Computed values

compound	space group	system	method	quadrupole coupling constant C$_{Q}$ of ³⁹K [MHz]	site spin magnetisation (Voronoi-cell integration) [electrons]
quartz (silicon dioxide)	P3$_{2}$21, No. 154	K interstitial complexed with B substituting for Si (K$_{i}$–B$_{Si}$), charge +1, spin 1/2, about C1 symmetry, nucleus: K with 7 O at 2.44 to 2.93 Å, part of the defect, 2.44 Å from the atom with the most spin	PBEsol on HSE06 geometries	3.67	-0.001
wurtzite aluminium nitride	P6$_{3}$mc, No. 186	K substituting for Al (KAl), charge -1, spin 1/2, about Cs symmetry, nucleus: K with 5 N at 2.29 to 3.10 Å, part of the defect, 2.29 Å from the atom with the most spin	r2SCAN on HSE06 geometries	5.22	0.049